Calculated properties

orthorhombic HgBaGeTe4 (space group Ama2) by r²SCAN+rVV10 → G 12 GPa, Young's modulus 32 GPa
tetragonal Fe2Ba3O6 (space group I4/mmm) by r2SCAN → crystallographic density D_x 6.02 g/cm^3, energy relative to the most stable decomposition products -17 meV per atom, cohesive energy E_c 5.39 eV per atom
tetragonal ordered MgSe0.5S0.5 (space group P-4m2) by HSEsol → atomic volume 24.1 Å3/atom
orthorhombic AlSc2Si (space group Amm2), (001) surface plane by r2SCAN → γ_surf 1.08 J/m^2
chalcopyrite copper gallium telluride (space group I-42d), nonmagnetic calculation by HSE06+D3 → ΔH_f -0.34 eV per atom [measured: CuGaTe2 (I-42d): formation enthalpy = -168.2 kJ/mol, or -0.4358 eV/atom]
orthorhombic Rh2Ru3FeTi2B2 (space group Pbam), (001) surface plane, slab: large by r2SCAN → E_ads(H) from r2SCAN -0.891 eV
ThAl12 (space group I4/mmm), (111) surface by r2SCAN → γ_surf 1.02 J/m^2
tetragonal PdZr2Sb3 (space group P-4m2), (110) surface plane by LDA → γ_surf 1.20 J/m^2
tetragonal AlCd2AgS4 (space group I-42m) by r²SCAN+rVV10 → atomic volume 22.9 Å3/atom
monoclinic RuSc5 (space group C2/m), (001) surface plane by r²SCAN+rVV10 → γ_surf 1.44 J/m^2
trigonal HgAsO3 (space group P-31m), (10-12) surface plane by r2SCAN → γ_surf 0.51 J/m^2
cubic AlIrV6 (space group Pm-3) by r2SCAN → atomic volume 13.5 Å3/atom
monoclinic PtZnNa2O4 (space group P2/m) by a calculation of effective masses (r²SCAN on HSE06's structure, without spin-orbit coupling) → conduction-band density of states effective mass 1.18 mₑ, valence-band DOS effective mass 3.22 mₑ, ⟨m_h*⟩ 1.48 mₑ, smallest splitting between the lowest and next conduction bands near the conduction band minimum 1.15 eV, electron effective mass in the lightest direction 0.76 mₑ, m*_e along the heaviest axis 1.11 mₑ
tetragonal ScAgBa2O4 (space group P4/mmm), (110) surface plane by r2SCAN → VBM depth below vacuum 4.91 eV
K2Pt4As2P (space group I-4m2) by r2SCAN → ΔH_f -0.48 eV per atom
orthorhombic V3BiO9 (space group C2221) by r2SCAN → energy of the self-trapped electron level below the conduction band edge 1.58 eV, electron self-trapping energy 0.67 eV
hexagonal TaLiO2 (space group P63/mmc), N in an interstitial position (N_i) by r2SCAN (remark: may include the filling of a band) → single-atom nitrogen binding energy in the host -4.13 eV
layered perovskite MgK2F4 by TDDFT on the F centre (PBE0, in an embedded cluster) → band-averaged optical absorption energy of the F centre calculated with TD-DFT 3.78 eV, TD-DFT energy of the lowest component of the F-centre absorption band 3.625 eV, F-centre absorption band splitting by time-dependent density functional theory 0.45 eV
Ag5Au5Zn2 (space group C2/m), (010) surface by r2SCAN → work function φ 4.52 eV
orthorhombic Al4CoNd (space group Pmma) by r2SCAN → atomic volume 17.5 Å3/atom
tetragonal PdHg7Rb16F32 (space group P4/mmm) by r²SCAN0 → atomic volume 20.0 Å3/atom
Zr4Cd2N (space group Fd-3m) by r²SCAN+rVV10 → ΔH_f -0.63 eV per atom
monoclinic FeNi15Si8O32 (space group C2/m) by r²SCAN+U → bulk modulus 223 GPa
tetragonal BiRhNa (space group P4/nmm) by r2SCAN → bulk modulus 40 GPa